Simulation summary

[LAK + Landauer transport] Ag at the Σ3 [1-10] symmetric tilt grain boundary with (111) boundary plane in bcc W, substitutional solute on the W site, 1.44 atoms nm⁻² (remark: the same calculation in r2SCAN missed its lab check on pure metals' clean boundaries; the functionals differ widely on the added resistance; may not be converged): specific resistance added to the clean boundary's = -0.19 fΩ m², specific resistance = 1.48 fΩ m², mean electron reflection probability = 52.2 %, Landauer conductance per area = 0.3523 ×10¹⁵ S/m²
[r²SCAN + Landauer transport] Mo on the Al site at the Σ3 (111)[1-10] symmetric tilt grain boundary of CsCl-type RuAl, 6.49 solutes per nm² of boundary (remark: this method missed its lab check on pure metals' clean boundaries; the solute hardly binds there; the solute's site lies off the boundary plane; may not be converged): specific resistance added to the clean boundary's = 1.12 fΩ m², specific resistance = 2.62 fΩ m², mean electron reflection probability = 78.4 %, Landauer conductance per area = 0.2993 ×10¹⁵ S/m²